Within r2SCAN, Cu_{i} diffusion in iridium monosilicide (Pnma, No. 62) (axes b < a < c) is found to have a Bader charge of Cu in the lowest-energy configuration of -0.25 e, a magnetic moment of Cu in the lowest-energy state of 0 Bohr magnetons, a ΔV_rel (ground state) of 11.5 Å^3, a closest Cu-Si contact in the lowest-energy structure of 2.20 Å and a closest Cu-Ir contact in the lowest-energy structure of 2.52 Å.